Calculated properties

Crystal & Space group & Case & Method & Remark & Result \\
\hline
Cd$_2$SnTe$_3$ & I4/mmm & - & PBE+rVV10L & doubtful: it includes the strain energy of another functional's geometry & ΔE$_f$ -0.29 eV/atom \\
Mg5ZnO6 & P2/m & -3.6% uniaxial strain along [001] & PBE & - & static dielectric constant 11.8 \\
AlGa$_5$N$_6$ & P31m & - & PBE & - & lattice constant a 5.547 Å; c-axis length 5.211 Å; crystallographic density D$_x$ 5.497 g/cc; average nearest-neighbor distance 1.940 Å; minimum first-shell distance around Al 1.904 Å; maximum first-shell Al–neighbour separation r$_{max}$ 1.908 Å \\
HfTa2C3 & I4/mmm & - & MACE-MPA-0 (machine-learned potential) & - & bulk modulus B 343 GPa \\
MgPb$_2$S$_2$Se & P3m1 & cell parameters taken from MgCd$_2$S$_2$Se & LDA & - & computed energy band gap 0.21 eV \\
GeN$_8$Si$_5$ & Pm & biaxially strained by +0.8% in the (001) plane & HSE06@PBE & - & computed energy band gap 5.46 eV \\
Cs$_4$Ge$_3$S$_3$ & Fmm2 & under 0.5 GPa & revTPSS & - & computed energy band gap 0.00 eV \\
Ni3In2PBr & R3m & +2% biaxial strain in the (0001) plane, other dimensions held & r2SCAN & - & electronic DOS in a window of about ±0.2 eV centered on the Fermi energy 0.422 states/eV per atom \\